First-principles data

compound; system; theory; remark; EB, positive when bound, relative to interstitial H 5.8 Å deep in amorphous ZrO2, EF = E_VBM of amorphous ZrO2 [eV]; hydrogen binding energy with respect to interstitial H 5.8 Å into amorphous ZrO2 (positive = bound), Fermi level in the middle of the amorphous ZrO2 band gap [eV]
an O vacancy with added H near the interface of amorphous ZrO2 on amorphous Al2O3; 0.1 Å into the amorphous Al2O3 from interface 1; hybrid DFT (HSE06); "one site in one model; the defect moves or rebonds away from this site; a lower structure may be missing; the passivant doesn't stay bonded at the defect; includes a wider rearrangement of the stack; not checked against measurements"; -0.80; -0.80